Q: What does LAK on r²SCAN geometries give for a Zn atom (bonded to 4 O; 3.28 Å from the defect) at an O vacancy with one H 3.9 Å away (charge -1; as H on metal; the missing O was bonded to 1 In and 3 Zn; the metals nearest to the vacant site are In at 1.7 Å, Zn at 1.8 Å, In at 2.4 Å, In at 2.5 Å and Zn at 3.2 Å) in amorphous InZnO_x (In/Zn = 1/2) (remark: such values missed their lab check; a learned potential made the glass; it may ionize in a larger cell; metals trap two of the electrons, and in HSE06 such forms are almost never as stable as charge +1; includes a lasting rearrangement of the glass)?
A: The quadrupole coupling C_Q of ⁶⁷Zn is -27.7 MHz.

Q: What does r²SCAN give for a Zn atom (bonded to 5 O; to 4 O without the defect; 2.42 Å from the defect) at interstitial H (charge -1; as a hydroxyl; nearest metals Zn at 2.2 Å, Zn at 2.4 Å, Zn at 2.4 Å, Zn at 2.5 Å and Zn at 2.6 Å) in amorphous GaZnO_x (Ga/Zn = 1/2) (remark: such values missed their lab check; a learned potential made the glass; metals trap two of the electrons, and in HSE06 such forms are almost never as stable as charge +1; includes a lasting rearrangement of the glass)?
A: The quadrupole coupling C_Q of ⁶⁷Zn is 16.3 MHz and the field-gradient asymmetry η is 0.63.

Task: estimate the HSE06 on r²SCAN geometries result for a Zn atom (bonded to 4 O; 3.92 Å from the defect) at interstitial H (charge -1; as a hydroxyl; nearest metals In at 2.5 Å, In at 2.7 Å, In at 2.8 Å, In at 2.8 Å and In at 3.1 Å) in amorphous InZnO_x (In/Zn = 1/1) (remark: such values missed their lab check; a learned potential made the glass; it may ionize in a larger cell; metals trap two of the electrons, and in HSE06 such forms are almost never as stable as charge +1).
Answer: quadrupole coupling C_Q of ⁶⁷Zn 11.9 MHz

Q: What does HSE06 on r²SCAN geometries give for a Zn atom (bonded to 4 O; 3.28 Å from the defect) at interstitial H (charge -1; as H on metal; nearest metals Zn at 1.6 Å, Zn at 1.7 Å, Ga at 2.5 Å, Zn at 2.5 Å and Ga at 3.0 Å) in amorphous InGaZnO_x (In/Ga/Zn molar ratio 2/1/3) (remark: such values missed their lab check; a learned potential made the glass; usually not the lowest form at this charge)?
A: The quadrupole coupling C_Q of ⁶⁷Zn is 22.5 MHz.

Task: estimate the HSE06 on r²SCAN geometries result for a Zn atom (with a share of the trapped electrons; neighbours O at 1.95 and 2.13 Å; H at 1.64 Å; nearest metal Zn at 2.40 Å; 1.6 Å from the defect) at an O vacancy holding one H (charge -1; as H on metal; the missing O was bonded to 1 Ga and 3 Zn; nearest metals Zn at 1.6 Å, Zn at 2.2 Å, Zn at 2.2 Å, Ga at 2.3 Å and Zn at 3.3 Å) in amorphous GaZnO_x (Ga/Zn = 1/5) (remark: such values missed their lab check; a learned potential made the glass; it may ionize in a larger cell; metals trap two of the electrons, and in HSE06 such forms are almost never as stable as charge +1).
Answer: quadrupole coupling C_Q of ⁶⁷Zn 25.4 MHz and field-gradient asymmetry η 0.53

Q: What does LAK on r²SCAN geometries give for a Zn atom (bonded to 5 O; 3.40 Å from the defect) at interstitial H (charge -1; as H on metal; nearest metals Zn at 1.6 Å, Zn at 1.7 Å, In at 3.1 Å, In at 3.4 Å and Zn at 3.4 Å) in amorphous InGaZnO_x (In/Ga/Zn molar ratio 5/1/6) (remark: such values missed their lab check; a learned potential made the glass; usually not the lowest form at this charge; includes a lasting rearrangement of the glass)?
A: The quadrupole coupling C_Q of ⁶⁷Zn is -9.5 MHz.

Task: estimate the LAK on r²SCAN geometries result for a Zn atom (bonded to 5 O; 3.86 Å from the defect) at an O vacancy holding one H (charge +1; as H on metal; the missing O was bonded to 4 Zn; nearest metals Zn at 1.9 Å, Zn at 2.0 Å, Zn at 2.1 Å, Zn at 2.1 Å and Zn at 3.5 Å) in amorphous In-Zn oxide (In:Zn = 1:5) (remark: such values missed their lab check; a learned potential made the glass).
Answer: quadrupole coupling C_Q of ⁶⁷Zn 10.6 MHz